First-principles data

DFT (r2SCAN) gives the Σ5 (210)[001] symmetric tilt grain boundary in θ-CuAl2 (remark: not checked against measurements) a work of separation of 2.13 J/m².
DFT-PBEsol gives the Σ51 (551)[1-10] symmetric tilt grain boundary in rock-salt MgO (remark: not checked against measurements; a lower structure may exist) a work of separation of 2.12 J/m².
DFT (r2SCAN) gives the Σ41 (540)[001] symmetric tilt grain boundary in CsCl-type RhAl (remark: not checked against measurements; a lower structure may exist) a work of separation of 2.91 J/m².
RPBE predicts that the WC-type WC (11-25) twin boundary (remark: not checked against measurements) has a work of separation of 4.45 J/m².
DFT-PBEsol predicts that the Σ31 (651)[-111] symmetric tilt grain boundary in bcc W (remark: not checked against measurements) has a work of separation of 5.26 J/m².
DFT-PBEsol predicts that the CsCl-type NiAl(110) / 12.1 F atoms per nm² / CsCl-type NiAl(110) junction (listed from the bottom up, close-packed rows parallel) (remark: the same calculation in r2SCAN missed its lab check; an idealized interface; the parted faces rebuild; a lower structure may exist) has a work of separation (at the weakest cut) of 1.16 J/m².
DFT-PBEsol predicts that the Σ9 (111)/(-1-15)[1-10] asymmetric tilt grain boundary in fcc Au (remark: not checked against measurements; the work of separation may be too high; may depend on the cell's size) has a work of separation of 1.83 J/m².
DFT (r2SCAN) predicts that the Σ29(423)[11-2] STGB in a bicrystal of fcc Ir (remark: not checked against measurements) has a work of separation of 4.34 J/m².
DFT (r2SCAN) predicts that the Σ49 (853)[-111] symmetric tilt grain boundary in fcc Cu (remark: not checked against measurements) has a work of separation of 2.74 J/m².
DFT-PBEsol gives the (11-23) twin boundary in corundum Al2O3 (remark: not checked against measurements; the cut leaves faces that lie above the crystal's plain ones) a work of separation of 2.84 J/m².
DFT (r2SCAN) predicts that the Σ83 (735)/[11-2] symmetrical tilt grain boundary of face-centered cubic Rh (remark: not checked against measurements) has a work of separation of 3.85 J/m².
RPBE predicts that the (21-32) twin boundary in osmium with the hexagonal close-packed structure (remark: not checked against measurements) has a work of separation of 4.89 J/m².
RPBE predicts that the Σ19 (32-50)[0001] symmetric tilt grain boundary in hcp Zr (remark: not checked against measurements; a lower structure may exist; the work of separation may be too high; may not be converged; may depend on the cell's size) has a work of separation of 2.73 J/m².
DFT-PBEsol gives the Σ83 (735)[11-2] symmetric tilt grain boundary in fcc Al (remark: not checked against measurements) a work of separation of 1.68 J/m².
DFT-PBEsol gives [1-210] symmetric tilt grain boundary with (10-14) boundary plane in hcp Re (remark: not checked against measurements) a work of separation of 5.82 J/m².
DFT (r2SCAN) gives the Σ3 (11-1)/(-1-15)[1-10] asymmetric tilt grain boundary in rock-salt TiN (remark: not checked against measurements; a lower structure may exist) a work of separation of 2.69 J/m².